monoclinic ordered Ag₂In₀.₅Ga₂.₅ [Cm] / PBEsol / ⟨dNN⟩ (Ag site, 11-fold coordination): 2.856 angstrom